Simulation summary

We ran rev-vdW-DF2 on SiH2CH3 on the Si-terminated PtSi(011) surface (axes b < a < c) (remark: this method missed its lab check) and found that its energy of formation from CH4(g), SiH4(g) and H2(g) is -0.77 eV.
When the gas-phase dissociative ionization e⁻ + iPrOH → OiPr⁺ (rearranged) + H + 2 e⁻ (parent molecule: isopropanol) is calculated with r²SCAN-D4//ωB97X-D3(BJ), the thermochemical threshold at 0 K is 9.91 eV.
We ran r²SCAN-D4/SMD//B3LYP-D4 on the aqueous cleavage of the Ge-Ge bond of Ge(GeH3)2F-GeH3 (a cluster model of germanium) by water (3 further explicit waters, in pure water, an alternative to the lowest path found, direct path with no adduct) (remark: this method missed its lab check; ωB97M-V's barriers for Ge and SiGe are far above those from measured etch rates) and found that its Gibbs free energy barrier at 25 °C (largest rise from the reactants or any preceding minimum) is 142.8 kJ mol⁻¹.
When P migration by the interstitial mechanism in NiAl (Pm-3m) is calculated with RPBE on rescaled r²SCAN geometries (remark: not checked against measurements), the migration energy for three-dimensional diffusion excluding zero-point energy is 0.22 eV and the E_m for 3D diffusion (incl. r2SCAN ZPE) is 0.20 eV.
We ran CCSD(T)//ωB97X-D3(BJ) on the gas-phase ligand exchange B(CH3)3 + SiH2Cl2 → BCl(CH3)2 + SiH2ClCH3 (remark: not checked against measurements) and found that its enthalpy change of the reaction at 298 K is -10.7 kJ mol⁻¹.
When B2 LaAg (DFT-r2SCAN optimised crystal structure) is calculated with r²SCAN+SOC + Boltzmann transport with a constant mean free path (remark: the same calculation in r2SCAN missed its lab check; the lattice has imaginary phonons at 295 K in one or more functionals), the n_H(295 K) from the magnitude of the mean Hall coefficient is 4.44 ×10²² cm⁻³ and the Hall mobility per nm of mean free path at 295 K is 1.15 cm²/(V s).
When the gas-phase dissociative electron attachment e⁻ + In(OiPr) → In⁻ + OiPr is calculated with PBE0-D3(BJ)//ωB97X-D3(BJ) (remark: not checked against measurements; an atom's spin-orbit lowering may be too small), the thermochemical threshold at 0 K is 2.95 eV.
We ran optB88-vdW//rev-vdW-DF2 on the reaction CNC(CH3)NCHO* + O* → CNC(CH3)NCO* + OH* on the Ir(111) surface (remark: the same calculation in rev-vdW-DF2 missed its lab check) and found that its E_TS − E_IS, with the reactants adsorbed separately as the initial state is 2.23 eV.
When the gas-phase dissociative ionization e⁻ + MoMeF2 → MoMeF + F⁺ + 2 e⁻ is calculated with r²SCAN-D4//ωB97X-D3(BJ) (remark: not checked against measurements), the thermochemical threshold at 0 K is 22.97 eV.
We ran PBEsol on r²SCAN geometries on the O primary knock-on atom (PKA) in alumina (corundum structure, PKA coordinated by 4 Al, 190-atom supercell, T = 0 K, recoil direction about 3° from [0001] and 49° from the direction to a bonded neighbor, impact parameter 0.3 Å with the O atom 4.3 Å ahead, single trajectory at a PKA energy of 35.7 eV) (remark: not checked against measurements) and found that its max. PE over trajectory frames (perfect lattice taken as zero) is 24.43 eV.
When a neutral C atom on Si's site in clean Si(001)-2×1, calculated in a cell of four dimers (A_cell = 1.18 nm²) is calculated with r²SCAN+rVV10, the mean length of the C atom's bonds to the host (in the sixth atomic layer) is 2.00 Å and the mean length of the C atom's bonds to the host (in the ninth atomic layer) is 2.01 Å.
We ran HSE06+rVV10 on r²SCAN+rVV10 geometries on single Ag atom on freestanding 1T-TiS2 monolayer with two S vacancies at nearest sites on opposite faces (remark: the same calculation in r2SCAN+rVV10 missed its lab check; the empty opening is metastable) and found that its E_bind at the most favourable binding site, free-atom reference, positive when bound is 2.31 eV, its transition-state energy relative to the isolated atom, for passage through the sheet is -1.10 eV, its energy at the global minimum site vs. adatom on the pristine sheet is -0.43 eV and its energy of the penetration transition state referenced to the adatom on the pristine sheet is 0.77 eV.
When an O atom (bonded to 2 In and 2 Zn; 3.20 Å from the defect) at an O vacancy holding one H (charge +1; as H on metal; the missing O was bonded to 2 In and 2 Zn; nearest metals Zn at 2.0 Å, In at 2.2 Å, In at 2.2 Å, Zn at 2.5 Å and Zn at 3.5 Å) in amorphous 2:1:1 indium-gallium-zinc oxide is calculated with DFT (r2SCAN) (remark: such values missed their lab check; a learned potential made the glass), the C_Q(¹⁷O) is -3.97 MHz and the EFG asymmetry parameter η is 0.34.
We ran hybrid DFT (HSE06) on orthorhombic ScPdZn (Cmcm, No. 63) (structure optimized with r2SCAN, axes chosen so that b > c > a) and found that its resistivity–mean free path product for transport along a, constant-λ approximation is 10.1 ×10⁻¹⁶ Ω m², its ρ₀λ product along b (constant mean free path approximation) is 13.0 ×10⁻¹⁶ Ω m², its ρλ along the c axis at constant λ is 14.7 ×10⁻¹⁶ Ω m² and its resistivity scaling figure of merit ρλ (constant-λ approximation, from orientation-averaged σ) is 12.3 ×10⁻¹⁶ Ω m².
When polar orthorhombic ZrO2 containing Si on 3.12% of cation sites and uncompensated V_O on 3.12% of O sites (σ = 0, Zr31SiO62 SQS (one configuration), homogeneous P reversal through P4_2/nmc) is calculated with DFT (r2SCAN) (remark: the same calculation in r2SCAN+rVV10 missed its lab check; real films switch at far lower fields), the intrinsic E_c from the steepest slope of the path (forward) is 6.6 MV/cm and the intrinsic switching field from the maximum slope of the energy path, backward is 5.6 MV/cm.
When the etch step (*O)3Si(CH3) + H2O(g) → (*O)3Si(OH) + CH4(g) (H2O replacing CH3) on a-SiO2 (4.1 Si-CH3/nm²) (Si site with initial Si-O bond lengths of 1.61, 1.64 and 1.66 Å and Si-C of 1.84 Å, cleavage of the 1.84 Å bond, 1.45 nm² surface cell) is calculated with transition-state theory on RPBE//r²SCAN+rVV10 (remark: r2SCAN+rVV10 missed its lab check on barriers; may include the release of crowding strain; one patch of a glass that a learned potential made; one site of one small amorphous model), the log10 of the reaction rate per free site in s⁻¹ from the gas phase at 1 Torr and 25 °C is -33.3, the log10 of the reaction rate per free site in s⁻¹ from the gas phase at 1 Torr and 250 °C is -18.2 and the log10 of the reaction rate per free site in s⁻¹ from the gas phase at 1 Torr and 600 °C is -9.9.
We ran r²SCAN+rVV10 on a lone Mo ad-atom on Ta(110) (remark: this method missed its lab check on metal adatoms) and found that its adsorption energy relative to the free atom (negative = bound) is -4.874 eV.
When a Si atom (bonded to 2 O at 1.66 to 1.73 Å and 3 Mo at 2.38 to 2.97 Å; 2.0 Å into the amorphous SiO2 from the electrode's outer plane) in a stack of amorphous SiO2 capacitor with Mo(110) electrodes and 1.8 excess O atoms per nm² is calculated with DFT (r2SCAN) (remark: one small model of the interface; the stack has a lower, rebuilt form), the silicon net charge from Bader partitioning of the ground-state density is 1.34 e and the electron gain on the core-hole atom in bands within about 1 eV of the Fermi level is 0.06.
When SiH2Cl2 adsorbed on Co(0001) precovered with 1 ML H in fcc hollows (molecular adsorbate, areal density 1.19 nm⁻²) is calculated with r²SCAN+rVV10, the surface distortion energy is 0.00 eV, the adsorbate deformation energy is 0.00 eV, the E_int between the deformed adsorbate and surface is -0.36 eV, the nonlocal dispersion component of E_ads is -0.27 eV, the ΔZPE of adsorption is 0.01 eV and the maximum adsorbate vibrational wavenumber (harmonic approximation) is 2276 cm-1.
We ran ωB97X-D3(BJ) on the product complex of the gas-phase ligand exchange Rh(acac)(cod) + Al(CH3)3 → Rh(CH3)(cod) + Al(acac)(CH3)2 (singlet; acac: acetylacetonate, cod: 1,5-cyclooctadiene) and found that its Rh–O distance (bond broken in the reaction) is 3.29 Å, its Mayer bond order (MBO) of the Rh–O bond cleaved during the reaction is 0.00, its Al–C distance (bond broken in the reaction) is 2.88 Å, its Mayer bond order (MBO) of the Al–C bond cleaved during the reaction is 0.12, its r_Rh–C (bond formed during the reaction) is 2.07 Å and its Mayer bond order for the rhodium–carbon bond established in the course of the reaction is 0.92.
When single K atom on free-standing ML 1H-MoS2 with an in-plane S divacancy, both vacancies in the top face at adjacent sites (adatom site after deposition from below) is calculated with r²SCAN+rVV10 (remark: this method missed its lab check), the vertical displacement from the sheet midplane, upward positive is -4.05 Å.
When monoclinic (P21/c) Hf0.5Zr0.5O2 with V on 6.25% of the cation sites and N on 3.12% of the anion sites (stress-free, one quasi-random Hf15Zr15V2O62N2 cell) is calculated with HSE06 on r²SCAN+rVV10 geometries (remark: not checked against measurements), the highest occupied state relative to that of the ferroelectric Pca2_1 phase (anion alignment) is -0.05 eV and the E_CBM − E_CBM(polar Pca21 phase), aligned at the anions is 0.14 eV.
We ran transition-state theory on ωB97M-V//r²SCAN+rVV10 on the etch step *HfCl3 + HCl(g) → *HfCl3-Cl + H (on 1 O) (HCl splitting its H-Cl bond) on chlorinated monoclinic HfO2(-111) bearing 2.3 terminal Cl nm⁻² and 6.9 bridging Cl nm⁻² (1.31 nm² slab cell) (remark: not checked against measurements; includes the strain of a crowded layer) and found that its log10 of the reaction rate per free site (s⁻¹) from the gas at 1 Torr and 25 °C is -20.2, its log10 of the reaction rate per free site (s⁻¹) from the gas at 1 Torr and 250 °C is -10.6, its log10 of the reaction rate per free site (s⁻¹) from the gas at 1 Torr and 600 °C is -5.4, its common logarithm of the elementary-step rate constant in s⁻¹ at 25 °C, referenced to the adsorbed state is -15.0, its common logarithm of the elementary-step rate constant in s⁻¹ at 250 °C, referenced to the adsorbed state is -3.7 and its common logarithm of the elementary-step rate constant in s⁻¹ at 600 °C, referenced to the adsorbed state is 2.3.
We ran RPBE//rev-vdW-DF2 on the reaction MoO(C6H6)* → Mo(C6H6)* + O* on Mo(110) (remark: this method puts whole depositions too far uphill) and found that its energy change of the surface reaction, each species adsorbed on its own is -0.26 eV.